Calculated properties

polar o-ZrO₂ with 6.25% of the cations replaced by Ce, (001) film, biaxial strain ε = +2%, one Zr₃₀Ce₂O₆₄ quasirandom cell, lowest-lying unconstrained +P to −P path found, 32 f.u. by r²SCAN+rVV10 (remark: not checked against measurements; the path passes a structure below both polar states) => polarization switching barrier 16.4 meV per formula unit
polar Pca2₁ Hf₀.₅Zr₀.₅O₂ with cation-site Sc and anion-site F fractions of 3.12% and 1.56% respectively, zero stress, one Zr₁₆Hf₁₅ScO₆₃F SQS supercell, coherent switching path through the t-phase by HSE06 on r²SCAN+rVV10 geometries (remark: not checked against measurements) => polarization switching barrier 60.9 meV per formula unit
polar o-ZrO₂ with 12.5% of the cations replaced by Ti, (111) film, biaxial strain ε = 0%, one Zr₂₈Ti₄O₆₄ quasirandom cell, lowest-lying unconstrained +P to −P path found, 32 f.u. by DFT-r2SCAN (remark: not checked against measurements) => polarization switching barrier 12.6 meV per formula unit